Computed values

In4NAs2Sb (space group R3m, No. 160), uniaxial strain ∥ [0001]: -1%
functional: r2SCAN
lattice constant a: 4.204 Å
lattice constant c: 41.49 Å
density: 5.841 g/cm³
mean distance to the nearest neighbour: 2.484 Å
shortest distance from Sb to its first shell of neighbours: 2.740 Å
longest distance from Sb to its first shell of neighbours: 2.820 Å

copper zinc silicide Cu2ZnSi2 (space group C2/m, No. 12), +2% biaxial strain parallel to (001)
functional: r2SCAN
lattice constant a: 5.249 Å
lattice constant b: 6.524 Å
lattice constant c: 4.503 Å
density: 5.541 g/cm³
mean distance to the nearest neighbour: 2.410 Å
shortest distance from Cu to its first shell of neighbours: 2.388 Å

AlGa3AsSb3 (space group P3m1), +2% biaxial strain in the (0001) plane
functional: r2SCAN
lattice constant a: 4.340 Å
lattice constant c: 13.94 Å
density: 4.938 g/cm³
mean distance to the nearest neighbour: 2.610 Å
shortest distance from Sb to its first shell of neighbours: 2.660 Å
longest distance from Sb to its first shell of neighbours: 2.683 Å

CdHg4Se2Te3 (space group C2/m, No. 12)
functional: r2SCAN
lattice constant a: 13.98 Å
lattice constant b: 4.160 Å
lattice constant c: 10.38 Å
density: 9.028 g/cm³
mean distance to the nearest neighbour: 2.896 Å
β of the conventional cell: 117.5 °

lithium bismuth antimonide Li9BiSb2 (space group Immm, No. 71)
functional: HSE06
lattice constant a: 4.648 Å
lattice constant b: 6.553 Å
lattice constant c: 13.94 Å
density: 4.029 g/cm³
mean distance to the nearest neighbour: 2.827 Å
shortest distance from Li to its first shell of neighbours: 2.821 Å

C6H14AgN4O12 (space group P-1, No. 2), +2% biaxial strain parallel to (001)
functional: r2SCAN+D3(BJ)
lattice constant a: 5.335 Å
lattice constant b: 6.886 Å
lattice constant c: 10.13 Å
density: 2.138 g/cm³
mean distance to the nearest neighbour: 1.118 Å
shortest distance from Ag to its first shell of neighbours: 2.153 Å

SiC (space group P3m1)
functional: HSE06
lattice constant a: 3.073 Å
lattice constant c: 12.57 Å
density: 3.238 g/cm³
mean distance to the nearest neighbour: 1.882 Å
experiment: SiC (α (hexagonal), P63mc): density 3.21 g/cm³

manganese (Mn) (space group P6_3/mmc, No. 194)
functional: PBEsol
lattice constant a: 2.454 Å
lattice constant c: 7.912 Å
density: 8.844 g/cm³
mean distance to the nearest neighbour: 2.433 Å
experiment: Mn (I-43m): density 7.39 g/cm³ (298 K)